Calculated properties

| Crystal | Space group | System | Theory | Work function Φ [eV] |
|---|---|---|---|---|
| Au2SiTe4 | I-42m | (101) surface, 10.4 Å film | r2SCAN+SOC | 5.07 |
| cobalt zinc silicide (Co2ZnSi) | - | slab model of the (110) surface, about 11 Å thick (on the ordered crystal's own axes), with Ir for the outermost Co | HSEsol | 5.05 |